Computed values

Calculations on P-site vanadium (site 1 of 5) in beryllium diphosphide (BeP2) [C2/c] (site fraction 1/16) with DFT (PBEsol) yield a substitutional energy of 3.76 eV. Calculations on the (110) surface of Sr3NiAg [C2/m] (12.0 Å film) with DFT (r2SCAN) yield a WF of 2.60 eV. Calculations on Mn-site Ni (site 2 of 3) in Mn4CrO8 [C2/m] (site fraction 1/8) with hybrid DFT (HSE06) (remark: not the ground state) yield a density of states within about 0.4 eV of the Fermi energy of 0.002 states/eV per atom, a total spin magnetic moment of the cell of 33 μB and a highest spin moment of any atom of 4.328 μB. With HSE12s, we obtain for a film, in (0001) orientation, of Mg3YCu3 (~9 Å thick, indexed on the ordered crystal's axes, outermost Mg replaced by Zn) a WF of 3.76 eV. With DFT (r2SCAN), we obtain for a (100) slab of HfMo2Ga2 [P4/mbm] (10.3 Å slab) a surface formation energy of 2.67 J/m2. With DFT (r2SCAN), we obtain for a neutral vacant vanadium site in HfVAl2 [P4/mmm] (simulation box of 32 atoms) an avg. 1NN radial relaxation around the defect (+ outward, − inward) of 0.019 Å and a largest displacement of a host atom of 0.044 Å. Calculations on Ba-site Sr (6-fold site) in Ba4HfO6 [R-3c] (site fraction 1/16) with hybrid DFT (HSE06) (remark: doubtful: it includes the strain energy of another functional's geometry) yield a substitutional energy of -0.64 eV. With DFT (PBEsol), we obtain for a (110) slab of TiAgAl2 [P4mm] (8.4 Å slab) a WF of 4.14 eV. With MACE-MPA-0 (machine-learned potential), we obtain for Hf2WCr3 [R-3m] a shear modulus (VRH average) of 81.11 GPa, a Young's modulus (Voigt–Reuss–Hill average) of 216.8 GPa, an elastic stiffness constant C11 of 316.9 GPa, an elastic stiffness constant C12 of 153.7 GPa, an elastic stiffness constant C13 of 168.1 GPa and an elastic stiffness constant C33 of 392.5 GPa. Calculations on a neutral vacant Pd site (13-fold site) in Pd4Sn [Fdd2] (simulation box of 30 atoms) with DFT (PBEsol) yield a density of states within about 0.4 eV of the Fermi energy of 0.649 states/eV per atom. Calculations on a two-dimensional crystal of 4Hb-tantalum disulphide [P63/mmc] (1L) with HSE06+D3(BJ) yield a theoretical bandgap energy of 0.00 eV. With rev-vdW-DF2, we obtain for rhombohedral dibismuth tritelluride [R-3m] (remark: doubtful: the gap is so narrow that the bands may be inverted) an effective mass of electrons of 0.09 m_0. In experiments on it, the electron mass is 0.58 m_e (tetradymite, density-of-states).